First-principles data

We ran DFT (r2SCAN) on Ni solute atom at the [001] symmetric tilt Σ5 (210) grain boundary in face-centred cubic Al (substituting for Al 1.3 Å from the boundary plane, one solute atom per 0.89 nm²) (remark: this method missed its lab check; may depend on the cell's size) and found that its segregation energy from a substitutional site in bulk Al (negative if bound) is -0.60 eV.